r²SCAN+rVV10 gives SiH4 adsorbed on amorphous HfO2 film surface with an areal OH density of 6.7/nm² (surface cell area 1.19 nm²) (remark: one patch of a glass that a learned potential made) a shortest distance from the molecule's H to the surface's Hf of 2.57 Å and a net Bader charge of the adsorbed molecule of 0.01 e.